{"compound": "ZrO2 in the monoclinic P21/c phase, Sc substituting on 3.12% of cation sites and F on 1.56% of anion sites", "system": "relaxed lattice parameters and positions (zero stress), one Zr31ScO63F SQS, no configurational averaging", "method": "DFT (LDA)", "remark": "not checked against measurements", "minimum pseudocubic lattice parameter [Å]": 5.087, "intermediate pseudocubic lattice constant [Å]": 5.176, "maximum pseudocubic lattice parameter [Å]": 5.243}
{"compound": "indium-doped HfO2, monoclinic P21/c polymorph, 12.5% cation-site substitution, 3.12% of O sites vacant as compensation", "system": "relaxed lattice parameters and positions (zero stress), one Hf28In4O62 SQS, no configurational averaging", "method": "hybrid DFT (HSE06)", "remark": "not checked against measurements", "minimum pseudocubic lattice parameter [Å]": 5.155, "intermediate pseudocubic lattice constant [Å]": 5.167, "maximum pseudocubic lattice parameter [Å]": 5.318}
{"compound": "tetragonal (P42/nmc) HfO2 with La on 6.25% of the cation sites and Mo on 3.12% of the cation sites", "system": "stress-free, one quasi-random Hf29La2MoO64 cell", "method": "DFT (LDA)", "remark": "not checked against measurements; the tetragonal cell is distorted, and is tetragonal only on average", "minimum pseudocubic lattice parameter [Å]": 5.065, "intermediate pseudocubic lattice constant [Å]": 5.085, "maximum pseudocubic lattice parameter [Å]": 5.089}
{"compound": "scandium-doped Hf0.5Zr0.5O2, monoclinic P21/c polymorph, 6.25% cation-site substitution, 1.56% of O sites vacant as compensation", "system": "film constrained in plane to the (001) net of the polar phase, biaxially strained by 0%, own lowest-energy orientation, alloy modeled by one Hf15Zr15Sc2O63 SQS", "method": "r²SCAN+rVV10", "remark": "not checked against measurements", "minimum pseudocubic lattice parameter [Å]": 5.040, "intermediate pseudocubic lattice constant [Å]": 5.241, "maximum pseudocubic lattice parameter [Å]": 5.269}
{"compound": "tetragonal Hf0.5Zr0.5O2 in P42/nmc with Al at 3.12% and Y at 3.12% of the cation sites and O vacancies at 1.56% of the O sites for charge neutrality", "system": "relaxed lattice parameters and positions (zero stress), one Hf15Zr15AlYO63 SQS, no configurational averaging", "method": "DFT (LDA)", "remark": "not checked against measurements", "minimum pseudocubic lattice parameter [Å]": 5.019, "intermediate pseudocubic lattice constant [Å]": 5.025, "maximum pseudocubic lattice parameter [Å]": 5.096}
{"compound": "tetragonal (P42/nmc) ZrO2 with La on 12.5% of the cation sites and compensating vacancies on 3.12% of the O sites", "system": "clamped to the polar phase's (001) plane at +2% biaxial strain, in its own lowest orientation, one quasi-random Zr28La4O62 cell", "method": "DFT (r2SCAN)", "remark": "not checked against measurements; the tetragonal cell is distorted, and is tetragonal only on average", "minimum pseudocubic lattice parameter [Å]": 5.120, "intermediate pseudocubic lattice constant [Å]": 5.253, "maximum pseudocubic lattice parameter [Å]": 5.401}
{"compound": "tetragonal P42/nmc ZrO2 with Sr substituting 6.25% of the cation sites and charge-compensating vacancies on 3.12% of the O sites", "system": "film constrained in plane to the (001) net of the polar phase, biaxially strained by -2%, own lowest-energy orientation, alloy modeled by one Zr30Sr2O62 SQS", "method": "r²SCAN+rVV10", "remark": "not checked against measurements", "minimum pseudocubic lattice parameter [Å]": 4.965, "intermediate pseudocubic lattice constant [Å]": 5.168, "maximum pseudocubic lattice parameter [Å]": 5.188}
{"compound": "monoclinic (P21/c) HfO2 with Gd on 6.25% of the cation sites and compensating vacancies on 1.56% of the O sites", "system": "clamped to the polar phase's (111) plane at +3% biaxial strain, in its own lowest orientation, one quasi-random Hf30Gd2O63 cell", "method": "DFT (r2SCAN)", "remark": "not checked against measurements", "minimum pseudocubic lattice parameter [Å]": 5.012, "intermediate pseudocubic lattice constant [Å]": 5.176, "maximum pseudocubic lattice parameter [Å]": 5.337}
{"compound": "Hf0.5Zr0.5O2 + 6.25 at.% Ce (cation basis), orthorhombic Pbca, antipolar", "system": "film constrained in plane to the (001) net of the polar phase, biaxially strained by -2%, own lowest-energy orientation, alloy modeled by one Hf15Zr15Ce2O64 SQS", "method": "DFT-PBEsol", "remark": "not checked against measurements", "minimum pseudocubic lattice parameter [Å]": 4.960, "intermediate pseudocubic lattice constant [Å]": 5.155, "maximum pseudocubic lattice parameter [Å]": 5.258}
{"compound": "polar orthorhombic (Pca21) Hf0.5Zr0.5O2 with Gd on 6.25% of the cation sites and compensating vacancies on 1.56% of the O sites", "system": "clamped to the polar phase's (001) plane at 0% biaxial strain, in its own lowest orientation, one quasi-random Hf15Zr15Gd2O63 cell", "method": "DFT-PBEsol", "remark": "not checked against measurements", "minimum pseudocubic lattice parameter [Å]": 5.053, "intermediate pseudocubic lattice constant [Å]": 5.088, "maximum pseudocubic lattice parameter [Å]": 5.259}
{"compound": "manganese-doped ZrO2, antipolar orthorhombic phase (Pbca), 9.38% of cation sites doped, 4.69% of oxygen sites vacant as compensation", "system": "relaxed lattice parameters and positions (zero stress), one Zr29Mn3O61 SQS, no configurational averaging", "method": "r²SCAN+rVV10", "remark": "not checked against measurements", "minimum pseudocubic lattice parameter [Å]": 5.061, "intermediate pseudocubic lattice constant [Å]": 5.127, "maximum pseudocubic lattice parameter [Å]": 5.195}
{"compound": "tetragonal (P42/nmc) Hf0.5Zr0.5O2 with uncompensated vacancies on 6.25% of the O sites", "system": "stress-free, one quasi-random Hf16Zr16O60 cell", "method": "hybrid DFT (HSE06)", "remark": "not checked against measurements", "minimum pseudocubic lattice parameter [Å]": 5.055, "intermediate pseudocubic lattice constant [Å]": 5.061, "maximum pseudocubic lattice parameter [Å]": 5.171}
{"compound": "magnesium-doped ZrO2 in the polar Pca2_1 phase, Mg on 3.12% of cation sites with compensating V_O on 1.56% of O sites", "system": "film constrained in plane to the (111) net of the polar phase, biaxially strained by +3%, own lowest-energy orientation, alloy modeled by one Zr31MgO63 SQS", "method": "DFT-PBEsol", "remark": "not checked against measurements; the best-oriented polar phase is strongly distorted", "minimum pseudocubic lattice parameter [Å]": 5.116, "intermediate pseudocubic lattice constant [Å]": 5.123, "maximum pseudocubic lattice parameter [Å]": 5.282}
{"compound": "Ge-doped monoclinic ZrO2 (P21/c) with 6.25% of cation sites substituted", "system": "film constrained in plane to the (001) net of the polar phase, biaxially strained by +1%, own lowest-energy orientation, alloy modeled by one Zr30Ge2O64 SQS", "method": "DFT-PBEsol", "remark": "not checked against measurements", "minimum pseudocubic lattice parameter [Å]": 5.083, "intermediate pseudocubic lattice constant [Å]": 5.150, "maximum pseudocubic lattice parameter [Å]": 5.332}
{"compound": "nonpolar orthorhombic Pbcn HfO2 co-doped with 6.25% La on the cation sublattice and 3.12% F on the anion sublattice", "system": "relaxed lattice parameters and positions (zero stress), one Hf30La2O62F2 SQS, no configurational averaging", "method": "r²SCAN+rVV10", "remark": "not checked against measurements", "minimum pseudocubic lattice parameter [Å]": 4.964, "intermediate pseudocubic lattice constant [Å]": 5.227, "maximum pseudocubic lattice parameter [Å]": 5.726}
{"compound": "tetragonal (P42/nmc) HfO2 with Ce on 6.25% of the cation sites", "system": "clamped to the polar phase's (001) plane at -3% biaxial strain, in its own lowest orientation, one quasi-random Hf30Ce2O64 cell", "method": "DFT-PBEsol", "remark": "not checked against measurements", "minimum pseudocubic lattice parameter [Å]": 4.894, "intermediate pseudocubic lattice constant [Å]": 5.090, "maximum pseudocubic lattice parameter [Å]": 5.233}
{"compound": "lanthanum-doped Hf0.5Zr0.5O2, antipolar orthorhombic phase (Pbca), 6.25% of cation sites doped, 1.56% of oxygen sites vacant as compensation", "system": "film constrained in plane to the (001) net of the polar phase, biaxially strained by +2%, own lowest-energy orientation, alloy modeled by one Hf15Zr15La2O63 SQS", "method": "r²SCAN+rVV10", "remark": "not checked against measurements", "minimum pseudocubic lattice parameter [Å]": 4.966, "intermediate pseudocubic lattice constant [Å]": 5.167, "maximum pseudocubic lattice parameter [Å]": 5.387}
{"compound": "tetragonal Hf0.5Zr0.5O2 in P42/nmc with Ga at 6.25% and Sc at 6.25% of the cation sites and O vacancies at 3.12% of the O sites for charge neutrality", "system": "relaxed lattice parameters and positions (zero stress), one Hf14Zr14Ga2Sc2O62 SQS, no configurational averaging", "method": "DFT (r2SCAN)", "remark": "not checked against measurements", "minimum pseudocubic lattice parameter [Å]": 5.074, "intermediate pseudocubic lattice constant [Å]": 5.097, "maximum pseudocubic lattice parameter [Å]": 5.098}
{"compound": "tetragonal (P42/nmc) ZrO2 with Ca on 3.12% of the cation sites and compensating vacancies on 1.56% of the O sites", "system": "stress-free, one quasi-random Zr31CaO63 cell", "method": "hybrid DFT (HSE06)", "remark": "not checked against measurements", "minimum pseudocubic lattice parameter [Å]": 5.085, "intermediate pseudocubic lattice constant [Å]": 5.085, "maximum pseudocubic lattice parameter [Å]": 5.191}
{"compound": "polar orthorhombic (Pca21) HfO2 with Ti on 6.25% of the cation sites", "system": "clamped to the polar phase's (001) plane at -1% biaxial strain, in its own lowest orientation, one quasi-random Hf30Ti2O64 cell", "method": "DFT-PBEsol", "remark": "not checked against measurements", "minimum pseudocubic lattice parameter [Å]": 4.949, "intermediate pseudocubic lattice constant [Å]": 5.060, "maximum pseudocubic lattice parameter [Å]": 5.167}
{"compound": "Hf0.5Zr0.5O2 in the tetragonal P42/nmc phase with 3.12% silicon substitution on the cation sublattice", "system": "relaxed lattice parameters and positions (zero stress), one Zr16Hf15SiO64 SQS, no configurational averaging", "method": "DFT (r2SCAN)", "remark": "not checked against measurements; the tetragonal cell has distorted in this method", "minimum pseudocubic lattice parameter [Å]": 5.071, "intermediate pseudocubic lattice constant [Å]": 5.085, "maximum pseudocubic lattice parameter [Å]": 5.232}
{"compound": "Pbca ZrO2 doped with Mo on 6.25% of cation sites, charge-compensated by vacancies on 3.12% of cation sites", "system": "relaxed lattice parameters and positions (zero stress), one Zr29Mo2O64 SQS, no configurational averaging", "method": "DFT-PBEsol", "remark": "not checked against measurements", "minimum pseudocubic lattice parameter [Å]": 5.001, "intermediate pseudocubic lattice constant [Å]": 5.062, "maximum pseudocubic lattice parameter [Å]": 5.235}
{"compound": "HfO2 in the tetragonal P42/nmc phase", "system": "polar-phase (111) in-plane lattice, ε∥ = +1%, this phase in its lowest-energy epitaxial orientation", "method": "DFT-PBEsol", "remark": "not checked against measurements", "minimum pseudocubic lattice parameter [Å]": 5.057, "intermediate pseudocubic lattice constant [Å]": 5.058, "maximum pseudocubic lattice parameter [Å]": 5.188}
{"compound": "scandium-doped ZrO2, monoclinic P21/c polymorph, 6.25% cation-site substitution, 1.56% of O sites vacant as compensation", "system": "film constrained in plane to the (001) net of the polar phase, biaxially strained by 0%, own lowest-energy orientation, alloy modeled by one Zr30Sc2O63 SQS", "method": "r²SCAN+rVV10", "remark": "not checked against measurements", "minimum pseudocubic lattice parameter [Å]": 5.060, "intermediate pseudocubic lattice constant [Å]": 5.260, "maximum pseudocubic lattice parameter [Å]": 5.286}
{"compound": "Pbca Hf0.5Zr0.5O2 doped with Mo on 12.5% of cation sites, charge-compensated by vacancies on 6.25% of cation sites", "system": "relaxed lattice parameters and positions (zero stress), one Zr14Hf12Mo4O64 SQS, no configurational averaging", "method": "DFT-PBEsol", "remark": "not checked against measurements", "minimum pseudocubic lattice parameter [Å]": 4.980, "intermediate pseudocubic lattice constant [Å]": 5.044, "maximum pseudocubic lattice parameter [Å]": 5.224}
{"compound": "tetragonal HfO2 in P42/nmc with La at 3.12% and Sc at 3.12% of the cation sites and O vacancies at 1.56% of the O sites for charge neutrality", "system": "relaxed lattice parameters and positions (zero stress), one Hf30LaScO63 SQS, no configurational averaging", "method": "hybrid DFT (HSE06)", "remark": "not checked against measurements; the tetragonal cell is distorted, and is tetragonal only on average", "minimum pseudocubic lattice parameter [Å]": 5.093, "intermediate pseudocubic lattice constant [Å]": 5.098, "maximum pseudocubic lattice parameter [Å]": 5.174}
{"compound": "tetragonal P42/nmc ZrO2 with Zn substituting 3.12% of the cation sites and charge-compensating vacancies on 1.56% of the O sites", "system": "film constrained in plane to the (111) net of the polar phase, biaxially strained by 0%, own lowest-energy orientation, alloy modeled by one Zr31ZnO63 SQS", "method": "DFT-PBEsol", "remark": "not checked against measurements", "minimum pseudocubic lattice parameter [Å]": 5.073, "intermediate pseudocubic lattice constant [Å]": 5.074, "maximum pseudocubic lattice parameter [Å]": 5.183}
{"compound": "tetragonal (P42/nmc) ZrO2 with Dy on 18.8% of the cation sites and compensating vacancies on 4.69% of the O sites", "system": "stress-free, one quasi-random Zr26Dy6O61 cell", "method": "hybrid DFT (HSE06)", "remark": "not checked against measurements; the tetragonal cell is distorted, and is tetragonal only on average; nearer to cubic than to tetragonal", "minimum pseudocubic lattice parameter [Å]": 5.147, "intermediate pseudocubic lattice constant [Å]": 5.153, "maximum pseudocubic lattice parameter [Å]": 5.154}
{"compound": "gallium-doped ZrO2, monoclinic P21/c polymorph, 6.25% cation-site substitution, 1.56% of O sites vacant as compensation", "system": "film constrained in plane to the (001) net of the polar phase, biaxially strained by +3%, own lowest-energy orientation, alloy modeled by one Zr30Ga2O63 SQS", "method": "DFT (r2SCAN)", "remark": "not checked against measurements", "minimum pseudocubic lattice parameter [Å]": 5.120, "intermediate pseudocubic lattice constant [Å]": 5.214, "maximum pseudocubic lattice parameter [Å]": 5.439}
{"compound": "tetragonal (P42/nmc) ZrO2 with Nb on 12.5% of the cation sites and N on 6.25% of the anion sites", "system": "stress-free, one quasi-random Zr28Nb4O60N4 cell", "method": "DFT (r2SCAN)", "remark": "not checked against measurements", "minimum pseudocubic lattice parameter [Å]": 5.087, "intermediate pseudocubic lattice constant [Å]": 5.093, "maximum pseudocubic lattice parameter [Å]": 5.243}
{"compound": "antipolar orthorhombic (Pbca) ZrO2 with La on 6.25% of the cation sites and compensating vacancies on 1.56% of the O sites, with the dopants filling adjacent cation planes in turn, normal to the polar phase's c axis", "system": "Zr30La2O63 supercell, zero stress", "method": "DFT (LDA)", "remark": "not checked against measurements", "minimum pseudocubic lattice parameter [Å]": 5.022, "intermediate pseudocubic lattice constant [Å]": 5.065, "maximum pseudocubic lattice parameter [Å]": 5.228}
{"compound": "tin-doped monoclinic HfO2, S.G. P21/c, 3.12% cation-site doping, 1.56% of O sites vacant and uncompensated", "system": "relaxed lattice parameters and positions (zero stress), one Hf31SnO63 SQS, no configurational averaging", "method": "hybrid DFT (HSE06)", "remark": "not checked against measurements", "minimum pseudocubic lattice parameter [Å]": 5.117, "intermediate pseudocubic lattice constant [Å]": 5.181, "maximum pseudocubic lattice parameter [Å]": 5.303}